HISS predicts that Ga substituting for Al (site 1 of 2) in Co2NiCuAl4 (Amm2) (1 in 16) has a N(E) within ~0.4 eV of E_F of 0.204 states/eV per atom.